CaO21P6Ta2 (C2/m, no. 12), interstitial hydrogen by r2SCAN with HSE06 band edges (remark: further charges may be stable) -> (+1/0) CTL above the VBM 3.82 eV, (+1/0) CTL below the CBM 1.00 eV
MnSnGeO6 (P42nm), (100) surface, ending in 2 O over O by r2SCAN+U -> vertical relaxation of surface oxygen (negative towards the centre of the slab) 0.10 Å
Cu2GaAlSe2S2 (C2), S vacancy by r2SCAN with HSE06 band edges -> (+2/0) CTL above the VBM 0.35 eV, (+2/0) CTL below the CBM 1.82 eV, (0/−1) CTL above the VBM 1.54 eV, (0/−1) CTL below the CBM 0.63 eV, (−1/−2) CTL above the VBM 1.88 eV, (−1/−2) CTL below the CBM 0.29 eV
ZnC6H2O4N2·2H2O (P-1, no. 2), fluorine incorporated on the oxygen sublattice, 2i site at (0.44, 0.29, 0.13), in equilibrium with the host's decomposition products by r2SCAN+rVV10 with HSE06 band edges (remark: further charges may be stable) -> energy of defect formation with the Fermi level at the gap centre -0.17 eV